Relaxed structures from a DFT study of the reaction SiC5H14N* → SiC4H12N* + CH* + H* at a full inhibitor layer of (dimethylamino)trimethylsilane (bound by SiMe3(NMe2) → SiC5H14N* + ½ H2; 1.9 per nm²) on bare Ir(111)

They can include metastable forms and reference structures, such as a clean host or a free molecule. Learned potentials proposed many of the starting structures, and made any amorphous part.

A slab (C15H42Ir100N3Si3), relaxed in r2SCAN+rVV10 with the first 50 atoms held:
163
Lattice="13.5546 0 0 -6.7773 11.7386 0 0 0 27.5" pbc="T T F"
Ir 0 1.565 6
Ir 2.711 1.565 6
Ir 5.422 1.565 6
Ir 8.133 1.565 6
Ir 10.844 1.565 6
Ir -1.355 3.913 6
Ir 1.356 3.913 6
Ir 4.066 3.913 6
Ir 6.777 3.913 6
Ir 9.488 3.913 6
Ir -2.711 6.261 6
Ir 0 6.261 6
Ir 2.711 6.261 6
Ir 5.422 6.261 6
Ir 8.133 6.261 6
Ir -4.066 8.608 6
Ir -1.355 8.608 6
Ir 1.356 8.608 6
Ir 4.066 8.608 6
Ir 6.777 8.608 6
Ir -5.422 10.956 6
Ir -2.711 10.956 6
Ir 0 10.956 6
Ir 2.711 10.956 6
Ir 5.422 10.956 6
Ir 1.355 0.783 8.213
Ir 4.066 0.783 8.213
Ir 6.777 0.783 8.213
Ir 9.488 0.783 8.213
Ir 12.199 0.783 8.213
Ir 0 3.13 8.213
Ir 2.711 3.13 8.213
Ir 5.422 3.13 8.213
Ir 8.133 3.13 8.213
Ir 10.844 3.13 8.213
Ir -1.356 5.478 8.213
Ir 1.355 5.478 8.213
Ir 4.066 5.478 8.213
Ir 6.777 5.478 8.213
Ir 9.488 5.478 8.213
Ir -2.711 7.826 8.213
Ir 0 7.826 8.213
Ir 2.711 7.826 8.213
Ir 5.422 7.826 8.213
Ir 8.133 7.826 8.213
Ir -4.066 10.174 8.213
Ir -1.355 10.174 8.213
Ir 1.355 10.174 8.213
Ir 4.066 10.174 8.213
Ir 6.777 10.174 8.213
Ir 0.003 0.004 10.381
Ir 2.723 0.008 10.432
Ir 10.846 0.007 10.396
Ir 1.362 2.342 10.402
Ir 4.059 2.343 10.398
Ir 6.777 2.346 10.384
Ir 9.503 2.345 10.398
Ir -1.358 2.354 10.435
Ir -2.7 4.682 10.407
Ir -0.015 4.682 10.414
Ir 2.716 4.698 10.382
Ir 5.42 4.714 10.411
Ir 8.135 4.694 10.383
Ir -4.064 7.043 10.377
Ir -1.353 7.04 10.372
Ir 1.362 7.043 10.379
Ir 6.763 7.039 10.399
Ir 4.076 7.05 10.435
Ir -5.421 9.395 10.385
Ir -2.711 9.41 10.408
Ir 0.001 9.393 10.381
Ir 2.724 9.386 10.404
Ir 5.413 9.387 10.4
Ir -1.372 11.734 10.406
Ir 1.362 11.737 10.379
Ir 5.451 1.582 12.546
Ir 1.366 3.929 12.543
Ir 4.064 3.923 12.545
Ir 9.476 3.916 12.55
Ir -2.716 6.283 12.545
Ir 8.153 6.253 12.544
Ir -4.077 8.59 12.55
Ir -1.34 8.595 12.547
Ir 6.797 8.621 12.546
Ir 0.019 10.95 12.546
Ir 2.687 10.961 12.541
Ir 5.443 10.96 12.54
Ir 0.017 1.552 12.55
Ir 8.118 1.563 12.554
Ir 6.789 3.899 12.552
Ir 0.005 6.277 12.554
Ir 2.691 6.256 12.559
Ir 1.34 8.6 12.556
Ir -5.438 10.946 12.559
Ir 10.839 1.542 12.682
Ir 2.722 1.588 12.689
Ir -1.359 3.929 12.714
Ir 5.437 6.258 12.713
Ir 4.064 8.634 12.672
Ir -2.697 10.931 12.708
C 10.868 1.297 14.781
C 2.959 1.77 14.782
C 4.085 8.891 14.771
H 9.07 4.422 14.935
H 2.395 5.718 14.947
H 3.937 2.223 14.99
N -1.329 3.967 14.984
H 0.779 4.03 14.971
N 5.532 6.27 14.987
H 7.651 6.273 14.963
H -5.801 10.46 14.954
H -0.484 10.69 14.98
N -2.596 10.833 14.989
H 11.72 0.668 15.065
H 9.967 0.754 15.098
H -2.398 5.794 15.143
H -1.955 8.823 15.129
H -3.712 9.032 15.123
H 3.166 9.404 15.084
H 4.917 9.549 15.052
H 5.675 0.596 15.202
H 0.088 2.41 15.179
H 2.224 2.465 15.194
H 6.268 4.295 15.156
H 4.503 4.431 15.184
H -0.635 5.956 15.161
H 6.918 7.871 15.174
C 6.83 6.816 15.449
C -0.024 3.461 15.457
C 5.429 4.895 15.525
C -1.473 5.344 15.511
C -2.774 9.453 15.493
C -1.266 11.288 15.464
Si 2.904 0.189 15.711
Si 10.924 2.886 15.7
Si 4.201 7.312 15.703
C 9.323 3.833 15.824
C 2.633 6.312 15.838
C -5.499 11.022 15.847
H 0.486 0.014 16.042
H 8.509 3.116 15.966
H 1.795 6.999 15.99
H 0.068 3.577 16.544
H 6.926 6.702 16.535
H -1.186 11.157 16.549
H 5.455 4.911 16.623
H -1.474 5.332 16.61
H -2.769 9.447 16.592
H 9.345 4.509 16.684
H 2.684 5.632 16.694
H -5.469 10.327 16.693
C 3.397 0.533 17.497
C 11.417 2.534 17.484
C 4.692 7.696 17.48
H 5.529 8.394 17.547
H 4.274 1.177 17.58
H 12.273 1.862 17.566
H 2.561 1.057 17.972
H 10.567 2.035 17.96
H 3.832 8.174 17.958
H -1.927 3.433 18.07
H 4.935 6.809 18.072
H -3.2 11.367 18.084
